With r²SCAN, we obtain for Al2B3As3Sb2 [Imm2] (under 8 GPa pressure) a shortest distance from Al to its first shell of neighbours of 2.352 Å.
With r²SCAN, we obtain for InGaAlN3 [Cm] a shortest distance from Al to its first shell of neighbours of 1.878 Å and a longest distance from Al to its first shell of neighbours of 1.919 Å.
Calculations on Al5Sb3As2 [Cm] with HSE06 yield a shortest distance from Al to its first shell of neighbours of 2.472 Å and a longest distance from Al to its first shell of neighbours of 2.665 Å.
With r²SCAN, we obtain for theta-Al2O3 [C2/m] a shortest distance from Al to its first shell of neighbours of 1.754 Å and a longest distance from Al to its first shell of neighbours of 1.999 Å.